Computed values

Formula	System	Method	Remark	¹⁷O NMR quadrupolar coupling parameter C_Q [MHz]
amorphous InGaZnO₄ quenched at 270 K/ps	O atom (bonded to 2 Ga and 1 Zn; 3.99 Å from the defect) at interstitial H (charge +1; as a hydroxyl; nearest metals Zn at 2.4 Å, Zn at 2.5 Å, Ga at 2.6 Å, In at 2.8 Å and Zn at 2.8 Å)	LAK on r²SCAN geometries	such values missed their lab check; a learned potential made the glass; includes a lasting rearrangement of the glass	4.90